Computed values

hybrid DFT (HSE06) gives the Fe_Si defect in 4H-SiC (4H polytype, charge -2, spin 2, on the hexagonal site of Si, about Cs symmetry, nucleus: C with 3 Si at 1.82 Å and 1 Fe at 2.04 Å, 2.04 Å from the atom with the most spin, mean of 2 alike) (remark: sensitive to the k-mesh) a ¹³C isotropic hyperfine parameter a_iso of -3.50 MHz, a b(¹³C) (where A∥ = a + 2b) of 1.47 MHz, a Voronoi spin population of the atom of 0.042 electrons, a s contribution to the site's PAW-sphere spin magnetisation of -0.002 electrons and a site-projected net spin of p character (PAW sphere) of 0.005 electrons.
HISS predicts that an O vacancy near the Al2O3/4H-SiC(0001) interface (3.4 Å into the amorphous Al2O3 from interface 1, the Si face, (0001), of 4H-SiC against Al2O3, at a site bonded to 3 Al) (remark: one site in one model; shallow levels aren't counted; includes a wider rearrangement of the stack; a lower structure may be missing) has an equilibrium charge state for EF = E_VBM of 4H-SiC of 2 e and an equilibrium defect charge with EF aligned to the bottom of the conduction band of 4H-SiC of 0.00 e.